* AlN (space group P63mc) with 1.39% Sn occupancy of the Al sites (6.7×10²⁰ Sn atoms per cm³), neutral dopants in a periodic supercell, undoped r2SCAN lattice parameters, without SOC: DFT (r2SCAN) (remark: not checked against measurements) mean energy of the majority-spin Sn p level in the conduction band (above the valence band edge) 5.41 eV, bottom of the majority-spin Sn p level in the conduction band (above the valence band edge) 5.23 eV, top of the majority-spin Sn p level in the conduction band (above the valence band edge) 5.48 eV, filling of the majority-spin Sn p level in the conduction band 0.0 %, share on Sn of the majority-spin Sn p level in the conduction band 33 %